Simulation summary

At the PBEsol level, Te8TiW (space group P422, No. 89) (-1.2% biaxial strain in the (001) plane) shows a strain normal to the (001) plane of 0.305 %.